When orthorhombic Ca2MgBiAs (space group Cmc21, #36) is calculated with GGA-PBEsol, the formation energy is -0.90 eV/atom.
When Rh3P3I5Br (space group P31m) is calculated with r2SCAN+D3(BJ)-ATM+SOC, the formation energy is -0.54 eV/atom.
When rhombohedral CdHg4S3Te2 (space group R3m, #160) is calculated with GGA-PBEsol, the formation energy is -0.19 eV/atom.
When tetragonal RhCo3Al4 (space group P4/mmm, #123) is calculated with DFT-LDA, the formation energy is -0.76 eV/atom.
We ran SOGGA11 on orthorhombic ordered Sn0.4Si0.2Ge0.4 (space group Imm2, #44) and found that its formation energy is 0.07 eV/atom.
When trigonal Ti2NbAl9 (space group P-3m1, #164) is calculated with HSE (remark: doubtful: it includes the strain energy of another functional's geometry), the formation energy is -0.38 eV/atom.
We ran r2SCAN+rVV10 on monoclinic SnWMoSe6 (space group Cm, #8) and found that its formation energy is -0.41 eV/atom.
When Cd4STeSe2 (space group Pc) is calculated with HSE, the formation energy is -0.72 eV/atom.
We ran LAK on tetragonal Ca2AuPd (space group P4/mmm, #123) and found that its formation energy is -0.76 eV/atom.
We ran PET-OMat-S (machine-learned potential) on SbAu3 (space group Pmmn) and found that its formation energy is 0.02 eV/atom.
When orthorhombic FeAs2O (space group Pmc21, #26) is calculated with rVV10, the formation energy is -0.33 eV/atom.
When rhombohedral YTi2 (space group R-3m, #166) is calculated with r²SCAN, the formation energy is 0.28 eV/atom.
When hexagonal Mo3Ru5 (space group P-6m2, #187) is calculated with rev-vdW-DF2 (remark: doubtful: it includes the strain energy of another functional's geometry), the formation energy is 0.05 eV/atom.
We ran MACE-MPA-0 (machine-learned potential) on rhombohedral Zr2InN (space group R3m, #160) and found that its formation energy is -1.07 eV/atom.
When monoclinic Sc2CrN3 (space group C2/m, #12) is calculated with optPBE-vdW, the formation energy is -1.56 eV/atom.
When Dy2AsO2 (space group I4/mmm) is calculated with r²SCAN, the formation energy is -2.87 eV/atom.
When orthorhombic ordered Ba0.5Sr0.5Cu2 (space group Immm, #71) is calculated with GGA-PBEsol, the formation energy is 0.02 eV/atom.
We ran PET-OMat-S (machine-learned potential) on monoclinic CrCo2Ni2 (space group C2/m, #12) and found that its formation energy is 0.04 eV/atom.
When monoclinic PdPt7Ge2 (space group Cm, #8) is calculated with optB88-vdW, the formation energy is -0.14 eV/atom.
We ran PET-OMat-S (machine-learned potential) on rhombohedral Ga4PAs2Sb (space group R3m, #160) and found that its formation energy is -0.26 eV/atom.
When SrAg2Al3 (space group P6/mmm) is calculated with PET-MAD-S 1.6 (machine-learned potential), the formation energy is -0.28 eV/atom.
When rhombohedral AgSCO3F3 (space group R-3, #148) is calculated with r2SCAN+D3(BJ), the formation energy is -1.35 eV/atom.
When rhombohedral NaMgP (space group R-3m, #166) is calculated with PET-MAD-S 1.6 (machine-learned potential), the formation energy is -0.76 eV/atom.
In the lab, BeS (zincblende, F-43m) shows a formation enthalpy of -56 kcal/mol (298.15 K, solution calorimetry). When trigonal BeS (beryllium sulfide) (space group P-3m1, #164) is calculated with MACE-MPA-0+D3(BJ) (machine-learned potential), the formation energy is -1.03 eV/atom.
When Ta5Ru3 (space group P4/mmm) is calculated with r2SCAN+SOC (remark: doubtful: it includes the strain energy of another functional's geometry), the formation energy is -0.33 eV/atom.
We ran MACE-MPA-0 (machine-learned potential) on CaVNiAs2 (space group I-4m2) and found that its formation energy is -0.67 eV/atom.
When orthorhombic ordered Hf0.25Zr0.75C (space group Cmmm, #65) is calculated with r2SCAN+D3(BJ), the formation energy is -1.10 eV/atom.
When rhombohedral YVN2 (space group R-3m, #166) is calculated with SG4, the formation energy is -1.33 eV/atom.
When rhombohedral Ag3TiF7 (space group R3m, #160) is calculated with rev-vdW-DF2 (remark: doubtful: it includes the strain energy of another functional's geometry), the formation energy is -2.13 eV/atom.
We ran HSE on orthorhombic Sr3In2SnGe (space group Imm2, #44) and found that its formation energy is -0.58 eV/atom.
We ran r²SCAN on InGa5P3Sb3 (space group P3m1) and found that its formation energy is -0.24 eV/atom.
We ran SevenNet-l3i5 (machine-learned potential) on tetragonal Rh3Al (space group P4/mbm, #127) and found that its formation energy is -0.52 eV/atom.